Computed values

According to ωB97M-V/SMD//B3LYP-D4 with no outer waters, Sn(C2H8NO)2(OH)2²⁺ (aq) (distorted seesaw, singlet, ligand bound by 2 alcohol OH, protonated at amine N ×2 and coordinated alcohol O ×2; ligand, in any protonation state: ethanolamine) has a lowest Wiberg bond order from Sn to the ligand's alcohol OH of 0.19, a highest Wiberg bond order from Sn to the ligand's alcohol OH of 0.20 and a Wiberg bond order from Sn to hydroxide of 0.58.